Simulation summary

Task: estimate the r2SCAN ΔSCF on r2SCAN+rVV10 geometries result for a surface Al atom (bonded to 3 N and F; 1.8 Å below the adsorbate-free surface's top heavy atom) beside intact adsorbed ZrCl4 on partially F-terminated AlN(0001) (three F to every four top Al atoms) (adsorbed at an areal density of 1.00/nm²) (remark: its lab check passed, but had no case like this; the slab has an unscreened polarization field; a bond of the surface opens).
Answer: final-state (screening) part of the Al 2p3/2 shift (relative to the substrate's own line) 0.27 eV